DFT results

| Crystal | Space group | Case | Functional | Remark | Net moment [μB/atom] | experiment |
|---|---|---|---|---|---|---|
| L12 MnZn3 | Pm-3m | - | LDA | not the ground state | 0.42 | - |
| LiMg2Mn3O8 | R3m, #160 | (0001) plane strained biaxially by -2.4% | PBEsol | - | 0.57 | - |
| MnFe2Ni9 | P-3m1, #164 | under uniaxial strain of +1.5% in the [1-100] direction | revTPSS | - | 1.24 | - |
| Mn5S4Se | R3m, #160 | - | PBEsol | - | 2.36 | - |
| CoNi | P4/nmm | - | LDA | - | 1.08 | Co0.5Ni0.5 (alloy, fcc, Fm-3m): saturation moment per atom 1.173 μB (298 K) |
| MnCoPtNi | Pmmm | +3% biaxial strain in the (001) plane, other dimensions held | PBEsol | - | 1.46 | - |
| HgCr2S4 | Fd-3m | +1.5% uniaxial strain along [001], other dimensions held | PBEsol | - | 0.85 | unstrained HgCr2S4 (spinel, Fd-3m): saturation moment per atom 0.757 μB (4 K) |
| RuMn3O8 | Pm | +1.6% uniaxial strain along [100] | MS2 | not the ground state | 0.75 | - |
| VTaO4 | I-4m2 | -3% biaxial strain in the (110) plane | PBE | - | 0.32 | - |
| YFe3 | R-3m, #166 | (0001) plane strained biaxially by -2.4% | PBE | - | 1.30 | unstrained YFe3 (R-3m): saturation moment per atom 1.25 μB |
| CdI2-type FeI2 | - | -4.5% biaxial (0001) strain at constant perpendicular cell length | rev-vdW-DF2 | - | 0.00 | - |
| La3Cr2Ga7 | Cmmm, #65 | - | PBE | - | 0.47 | - |
| Co3Ag | Imm2, #44 | under +4.5% shear between [001] and [010] | PBEsol | - | 1.22 | - |
| CoMn | R-3m, #166 | under +2.4% shear between [11-20] and [0001] | revPBE | - | 0.47 | - |
| MnNiSeTe | P3m1, #156 | - | WC | - | 0.80 | - |
| AuVO2 | R-3m, #166 | - | PW91 | doubtful: it relaxed to a cell whose proportions differ from the given one's by over 8% | 0.27 | - |
| CrTa2O7 | Cm, #8 | - | r2SCAN | - | 0.20 | - |
| Fe2AsI | P-6m2 | - | PBEsol | - | 0.96 | - |
| magnetite (Fe3O4) | Fd-3m, #227 | 8 GPa | PBE | - | 0.57 | Fe3O4 (magnetite, Fd-3m) at ambient pressure: saturation moment per atom 0.586 μB (0 K) |
| PtFe2 | P-3m1 | - | PBE | - | 1.93 | - |
| Cu3Co2Ni | P-3m1, #164 | - | r2SCAN | - | 0.66 | - |
| NaMnO2 | P-1, #2 | 4.5 GPa | MS2 | - | 0.00 | - |
| LiDyPd4 | F-43m | -0.75% biaxial strain in the (001) plane | PBEsol | - | 0.79 | - |
| Zn4VN4 | P-43m, #215 | - | LAK | - | 0.11 | - |